| formula | case | functional | remark | adiabatic EA [eV] | first VDE of the corresponding monoanion [eV] |
|---|---|---|---|---|---|
| gaseous Hf(OMe)3(OSiMe3) | name: trimethoxo(trimethylsiloxo)hafnium | PBE0-D3(BJ)//ωB97X-D3(BJ) | not checked against measurements; the ion is at best metastable | -0.60 | 1.26 |